Calculated properties

Q: What does r²SCAN and r²SCAN+rVV10 give for Zn2P2S6 in R-3?
A: The frequency of the highest polar LO mode is 598 1/cm.

Q: What does r²SCAN and r²SCAN+rVV10 give for Ag2ZnSiTe4 in I-42m?
A: The frequency of the highest polar LO mode is 355 1/cm.